DFT results

With transition-state theory with Eckart tunneling on PBE0-D3(BJ)//ωB97X-D3(BJ), we obtain for the abstraction reaction Ga(CH3)3 + CF3 → Ga(CH2)(CH3)2 + CHF3 in the gas phase a log₁₀ of the rate coefficient in cm³ molecule⁻¹ s⁻¹ at 100 °C in the high-pressure limit of -16.0, a log₁₀ of the rate coefficient in cm³ molecule⁻¹ s⁻¹ at 200 °C in the high-pressure limit of -15.5, a log₁₀ of the rate coefficient in cm³ molecule⁻¹ s⁻¹ at 300 °C in the high-pressure limit of -15.2 and a log₁₀ of the rate coefficient in cm³ molecule⁻¹ s⁻¹ at 400 °C in the high-pressure limit of -14.9.